Simulation summary

DFT (r2SCAN) gives a neutral vacancy on the gallium sublattice (VGa) in InGa7N8 (Cm) (Wyckoff 2a, (x, y, z) = (0.5, 0, 0.01), Ga-rich chemical potentials) a defect formation energy of 7.3 eV.
DFT (r2SCAN) gives the Zr4GeSi (101) surface (P4/mcc) (terminated by 2 Zr over GeSi) a tensile surface stress averaged over directions of 2.0 N/m.